When AgAu4Ba7 (space group Cm, no. 8) is calculated with r²SCAN, the ρλ figure of merit along the worst transport axis is 59.5 ×10⁻¹⁶ Ω m².
When Ge4Mo3Y2 (space group P21/c, no. 14) is calculated with r²SCAN, the ρλ figure of merit along the worst transport axis is 66.5 ×10⁻¹⁶ Ω m².
When Ru2AlSn (space group P4/mmm) is calculated with r²SCAN, the ρλ figure of merit along the worst transport axis is 13.0 ×10⁻¹⁶ Ω m².
When Fe3Ge4 (space group C2/m, no. 12) is calculated with r²SCAN, the ρλ figure of merit along the worst transport axis is 54.5 ×10⁻¹⁶ Ω m².
We ran r²SCAN on NiPtRuTi (space group Pmmm, no. 47) and found that its ρλ figure of merit along the worst transport axis is 12.3 ×10⁻¹⁶ Ω m² and its current spin polarisation P is -7 %.
We ran r²SCAN on AuGe2Ni (space group P-3m1, no. 164) and found that its ρλ figure of merit along the worst transport axis is 14.7 ×10⁻¹⁶ Ω m².
We ran r²SCAN on Ca3Ag8Au (space group R3m) and found that its ρλ figure of merit along the worst transport axis is 18.8 ×10⁻¹⁶ Ω m².
We ran r²SCAN on Co2Hf7Sn2 (space group Imm2, no. 44) and found that its ρλ figure of merit along the worst transport axis is 75.0 ×10⁻¹⁶ Ω m².
When Ir4RhY5 (space group P4/mmm, no. 123) is calculated with r²SCAN, the ρλ figure of merit along the worst transport axis is 38.8 ×10⁻¹⁶ Ω m².
When AuSc6O12 (space group R-3) is calculated with r²SCAN, the ρλ figure of merit along the worst transport axis is 99.4 ×10⁻¹⁶ Ω m² and the current spin polarisation P is -100 %.
When Ru3PtAl4 (space group R-3m) is calculated with r²SCAN, the ρλ figure of merit along the worst transport axis is 14.4 ×10⁻¹⁶ Ω m².
When In2PdSc (space group Cmcm, no. 63) is calculated with r²SCAN, the ρλ figure of merit along the worst transport axis is 29.0 ×10⁻¹⁶ Ω m².
When CoRu4Zr5 (space group P4/mmm, no. 123) is calculated with r²SCAN, the ρλ figure of merit along the worst transport axis is 23.6 ×10⁻¹⁶ Ω m² and the current spin polarisation P is -1 %.
When CaCs3O8V2 (space group C2/m, no. 12) is calculated with r²SCAN, the ρλ figure of merit along the worst transport axis is 333 ×10⁻¹⁶ Ω m² and the current spin polarisation P is -100 %.
When CoMnP2 (space group Pmc21, no. 26) is calculated with r²SCAN, the ρλ figure of merit along the worst transport axis is 71.8 ×10⁻¹⁶ Ω m².
When AuCTi3 (space group Cmcm, no. 63) is calculated with r²SCAN, the ρλ figure of merit along the worst transport axis is 44.3 ×10⁻¹⁶ Ω m².
We ran r²SCAN on Ca2Ni4Sn3Zn (space group P-4m2, no. 115) and found that its ρλ figure of merit along the worst transport axis is 21.1 ×10⁻¹⁶ Ω m².
We ran r²SCAN on Ir2Ti3V (space group Pmmm, no. 47) and found that its ρλ figure of merit along the worst transport axis is 25.5 ×10⁻¹⁶ Ω m².
We ran r²SCAN on In5Ti2Zr (space group I4/mmm, no. 139) and found that its ρλ figure of merit along the worst transport axis is 45.2 ×10⁻¹⁶ Ω m².
When AlCu5Pd6 (space group Cmmm, no. 65) is calculated with r²SCAN, the ρλ figure of merit along the worst transport axis is 14.8 ×10⁻¹⁶ Ω m².
When AgPd4Pt15 (space group P4/mmm, no. 123) is calculated with r²SCAN, the ρλ figure of merit along the worst transport axis is 7.97 ×10⁻¹⁶ Ω m².
We ran r²SCAN on Sc2InAl (space group Pmmm) and found that its ρλ figure of merit along the worst transport axis is 27.1 ×10⁻¹⁶ Ω m².
We ran r²SCAN on Eu3Ga2 (space group C2/c, no. 15) and found that its ρλ figure of merit along the worst transport axis is 54.1 ×10⁻¹⁶ Ω m².
We ran r²SCAN on B2Ru5TaY2 (space group P4/mbm, no. 127) and found that its ρλ figure of merit along the worst transport axis is 21.7 ×10⁻¹⁶ Ω m².